First-principles data

| crystal | symmetry | functional | result |
|---|---|---|---|
| Ba2Zn3 | Immm | r²SCAN | number of electrons in occupied 5p states per Ba atom 6.0; centroid of the occupied Ba 5p PDOS (EF = 0) -14.28 eV; number of electrons in occupied 3d states per Zn atom 10; centroid of the occupied Zn 3d PDOS (EF = 0) -7.27 eV |
| Sr3Au4Al7 | C2/m | r²SCAN | number of electrons in occupied 5d states per Au atom 9.6; centroid of the occupied Au 5d PDOS (EF = 0) -5.43 eV; number of electrons in occupied 3p states per Al atom 2.5; centroid of the occupied Al 3p PDOS (EF = 0) -3.06 eV |
| CoIr6Zn | C2/m | r²SCAN | number of electrons in occupied 3d states per Co atom 7.6; centroid of the occupied Co 3d PDOS (EF = 0) -2.72 eV; number of electrons in occupied 5d states per Ir atom 7.9; centroid of the occupied Ir 5d PDOS (EF = 0) -3.55 eV; number of electrons in occupied 3d states per Zn atom 9.9; centroid of the occupied Zn 3d PDOS (EF = 0) -7.39 eV |
| FeZr3F15 | R-3c | r2SCAN+U | number of electrons in occupied 3d states per Fe atom 5.5; mean energy of the filled iron 3d states measured from the valence band edge -4.78 eV; number of electrons in occupied 4d states per Zr atom 1.4; mean energy of the filled zirconium 4d states measured from the valence band edge -3.63 eV; number of electrons in occupied 2p states per F atom 5.6; mean energy of the filled fluorine 2p states measured from the valence band edge -2.03 eV |
| RhIrCuSi | F-43m | r²SCAN | number of electrons in occupied 3p states per Si atom 2.8; centroid of the occupied Si 3p PDOS (EF = 0) -5.24 eV |
| Cs2Bi2Ga2O7 | P-3m1 | r²SCAN | number of electrons in occupied 4s states per Ga atom 0.5; mean energy of the filled gallium 4s states measured from the valence band edge -4.90 eV; number of electrons in occupied 4p states per Ga atom 0.8; mean energy of the filled gallium 4p states measured from the valence band edge -2.66 eV; number of electrons in occupied 2p states per O atom 5.0; mean energy of the filled oxygen 2p states measured from the valence band edge -1.32 eV |
| SrAgGaAl2 | Imm2 | r²SCAN | number of electrons in occupied 4d states per Ag atom 9.7; centroid of the occupied Ag 4d PDOS (EF = 0) -5.23 eV; number of electrons in occupied 4s states per Ga atom 1.2; centroid of the occupied Ga 4s PDOS (EF = 0) -6.59 eV; number of electrons in occupied 4p states per Ga atom 2.7; centroid of the occupied Ga 4p PDOS (EF = 0) -2.36 eV |
| Ag8In2Al | C2/m | r²SCAN | number of electrons in occupied 3p states per Al atom 2.6; centroid of the occupied Al 3p PDOS (EF = 0) -3.18 eV |
| Sr2Pt4InAs3 | P-4m2 | r²SCAN | number of electrons in occupied 4s states per As atom 1.7; centroid of the occupied As 4s PDOS (EF = 0) -11.73 eV; number of electrons in occupied 4p states per As atom 3.7; centroid of the occupied As 4p PDOS (EF = 0) -4.32 eV |
| Pd8Zn3As2 | Cmmm | r²SCAN | number of electrons in occupied 4p states per As atom 3.5; centroid of the occupied As 4p PDOS (EF = 0) -4.73 eV |
| RbK2RhCl6 | Pmmn | r2SCAN+rVV10 | number of electrons in occupied 4p states per Rb atom 6.0; mean energy of the filled rubidium 4p states measured from the valence band edge -9.90 eV; number of electrons in occupied 3p states per K atom 6.0; mean energy of the filled potassium 3p states measured from the valence band edge -12.47 eV; number of electrons in occupied 4d states per Rh atom 7.6; mean energy of the filled rhodium 4d states measured from the valence band edge -1.94 eV |
| BaY4Si3O13 | P63 | r²SCAN | number of electrons in occupied 2p states per O atom 5.1; mean energy of the filled oxygen 2p states measured from the valence band edge -2.37 eV |
| Sr2PbTiO6 | P21/c | r²SCAN | number of electrons in occupied 6s states per Pb atom 0.9; mean energy of the filled lead 6s states measured from the valence band edge -6.94 eV; number of electrons in occupied 6p states per Pb atom 0.9; mean energy of the filled lead 6p states measured from the valence band edge -3.41 eV; number of electrons in occupied 3d states per Ti atom 2.0; mean energy of the filled titanium 3d states measured from the valence band edge -2.68 eV |
| Ba2Cu3O4Cl2 | I4/mmm | r2SCAN+U | number of electrons in occupied 3p states per Cl atom 5.7; mean energy of the filled chlorine 3p states measured from the valence band edge -3.41 eV |
| MoRu3Ga2 | P4/mmm | r²SCAN | number of electrons in occupied 4p states per Ga atom 2.1; centroid of the occupied Ga 4p PDOS (EF = 0) -4.10 eV |
| HfPtAu | P4/nmm | r²SCAN | number of electrons in occupied 5d states per Hf atom 3.0; centroid of the occupied Hf 5d PDOS (EF = 0) -3.30 eV; number of electrons in occupied 5d states per Pt atom 8.9; centroid of the occupied Pt 5d PDOS (EF = 0) -3.61 eV; number of electrons in occupied 5d states per Au atom 9.6; centroid of the occupied Au 5d PDOS (EF = 0) -5.21 eV |
| C8H5CrNO3 | P21/c | r2SCAN+rVV10 | number of electrons in occupied 2p states per C atom 2.6; mean energy of the filled carbon 2p states measured from the valence band edge -5.72 eV; number of electrons in occupied 2p states per O atom 4.5; mean energy of the filled oxygen 2p states measured from the valence band edge -5.95 eV |
| Pd5AgAu6 | Cmmm | r²SCAN | number of electrons in occupied 4d states per Pd atom 9.4; centroid of the occupied Pd 4d PDOS (EF = 0) -2.01 eV; number of electrons in occupied 4d states per Ag atom 9.9; centroid of the occupied Ag 4d PDOS (EF = 0) -4.26 eV; number of electrons in occupied 5d states per Au atom 9.7; centroid of the occupied Au 5d PDOS (EF = 0) -4.04 eV |
| C10H12CdN4O4 | P-1 | r2SCAN+rVV10 | number of electrons in occupied 2p states per N atom 3.4; mean energy of the filled nitrogen 2p states measured from the valence band edge -5.16 eV; number of electrons in occupied 1s states per H atom 0.6; mean energy of the filled hydrogen 1s states measured from the valence band edge -5.79 eV |
| IrAl6Si2 | P-62m | r²SCAN | number of electrons in occupied 5d states per Ir atom 8.2; centroid of the occupied Ir 5d PDOS (EF = 0) -3.92 eV; number of electrons in occupied 3p states per Al atom 1.9; centroid of the occupied Al 3p PDOS (EF = 0) -4.95 eV; number of electrons in occupied 3p states per Si atom 3.1; centroid of the occupied Si 3p PDOS (EF = 0) -3.81 eV |
| C3H3F3NNaO3S | Pnma | r2SCAN+rVV10 | number of electrons in occupied 1s states per H atom 0.6; mean energy of the filled hydrogen 1s states measured from the valence band edge -4.46 eV; number of electrons in occupied 3p states per S atom 1.4; mean energy of the filled sulfur 3p states measured from the valence band edge -5.71 eV; number of electrons in occupied 2p states per F atom 5.1; mean energy of the filled fluorine 2p states measured from the valence band edge -5.49 eV |
| La2Zn4In3Al | P-4m2 | r²SCAN | number of electrons in occupied 5d states per La atom 2.4; centroid of the occupied La 5d PDOS (EF = 0) -2.01 eV; number of electrons in occupied 4f states per La atom 0.1; centroid of the occupied La 4f PDOS (EF = 0) -1.39 eV; number of electrons in occupied 3d states per Zn atom 9.9; centroid of the occupied Zn 3d PDOS (EF = 0) -7.56 eV |
| NbNiS2 | P21/c | r2SCAN+rVV10 | number of electrons in occupied 3d states per Ni atom 8.8; centroid of the occupied Ni 3d PDOS (EF = 0) -2.15 eV; number of electrons in occupied 4d states per Nb atom 4.2; centroid of the occupied Nb 4d PDOS (EF = 0) -3.54 eV; number of electrons in occupied 3p states per S atom 4.5; centroid of the occupied S 3p PDOS (EF = 0) -4.51 eV |
| Cu4InGe | F-43m | r²SCAN | number of electrons in occupied 3d states per Cu atom 9.8; centroid of the occupied Cu 3d PDOS (EF = 0) -3.11 eV; number of electrons in occupied 5s states per In atom 1.3; centroid of the occupied In 5s PDOS (EF = 0) -5.69 eV; number of electrons in occupied 5p states per In atom 2.3; centroid of the occupied In 5p PDOS (EF = 0) -4.47 eV |